DFT results

single B adatom on bare CoSi2(111), ending in a Si-Co-Si trilayer by r2SCAN+rVV10 (remark: it lies within the top layers, so is no ordinary adatom) → distance to the nearest Si atom (at its lowest site) 1.98 Å, height above the clean surface's outermost atom (at its lowest site) 0.22 Å, Bader charge (at its lowest site) -0.90 e, magnitude of its Hirshfeld spin moment (at its lowest site) 0.00 μB
wz-ZnO with a cation-site Ca concentration of 50%, stress-free, one quasi-random Zn24Ca24O48 cell, single domain by DFT-r2SCAN (remark: not checked against measurements) → piezoelectric constant e33 2.38 C/m², piezoelectric constant e31 -0.51 C/m², piezoelectric constant e15 -0.21 C/m², piezoelectric constant e31,f of a clamped film -2.54 C/m²
AlN (aluminum nitride), (Zn_Al–Ca_Al) defect complex, charge 0, spin 1, about C1 symmetry, nucleus: Al with 4 N at 1.86 to 1.89 Å, 3.99 Å from the atom with the most spin by DFT-HSE06 → quadrupole coupling eQVzz/h of ²⁷Al -3.71 MHz, field-gradient asymmetry η 0.57, net spin on the atom (in its Voronoi cell) -0.002 electrons, net s spin on the atom (in its PAW sphere) -0.003 electrons, net p spin on the atom (in its PAW sphere) -0.006 electrons, net d spin on the atom (in its PAW sphere) 0.004 electrons
otherwise H-covered Ge(001)-2×1, reaction SiH2Cl2(g) → SiH2Cl* + Cl* (dissociative adsorption; SiH2Cl goes to the P atom and Cl to the Ge atom) at the two atoms of one dimer (bare Ge and bare P), 2.56 nm² cell by rev-vdW-DF2//r2SCAN+rVV10 (remark: r2SCAN+rVV10 missed its lab check on barriers) → activation barrier (from the adsorbed state) 0.42 eV, transition-state energy (relative to the separated reactants) 0.07 eV, reverse barrier 0.44 eV, overall barrier (largest rise from any state to a later one) 0.42 eV
Sb3/Ag(111), lowest form found, unreacted with the surface by DFT-PBEsol (remark: the same calculation in r2SCAN+rVV10 missed its lab check) → binding energy per atom against isolated adatoms (positive if bound) 0.44 eV, energy to detach one atom as an isolated adatom 0.85 eV, binding energy per atom against free atoms (positive if bound) 3.43 eV
amorphous Ga-Zn-O with Ga:Zn = 1:2, O atom (bonded to 4 Zn; 3.33 Å from the defect) at interstitial H (charge +1; as a hydroxyl; nearest metals Zn at 2.4 Å, Zn at 2.5 Å, Zn at 2.6 Å, Zn at 3.2 Å and Zn at 3.2 Å) by HSE06 on r2SCAN geometries (remark: such values missed their lab check; a learned potential made the glass; the sign means little, as η is near 1) → quadrupole coupling C_Q of ¹⁷O -2.70 MHz
the reaction AlI3* → AlI2* + I* on Al-terminated θ-CuAl2(001) precovered with 15.7 Al per nm², 1.46 nm² cell by harmonic transition-state theory on optB88-vdW//rev-vdW-DF2 (remark: the same calculation in rev-vdW-DF2 missed its lab check on clean surfaces' barriers; an adsorbed state may be short-lived; may be too fast, as any rise to the separated fragments isn't counted) → log10 of the forward rate constant in s⁻¹ (200 °C) 11.2, log10 of the forward rate constant in s⁻¹ (300 °C) 11.4, log10 of the forward rate constant in s⁻¹ (400 °C) 11.6
C on O's site with added H near the interface of amorphous SiO2 on β-Ga2O3(-201), 3.2 Å into the β-Ga2O3 from interface 1 by DFT-HSE06 (remark: one site in one model; the passivant doesn't stay bonded at the defect; its depth differs with its charge; not checked against measurements) → binding energy (positive if bound) relative to a free H atom (charge -1 before and after) 3.98 eV, binding energy (positive if bound) relative to a free H atom (Fermi level at the CBM of β-Ga2O3) 1.98 eV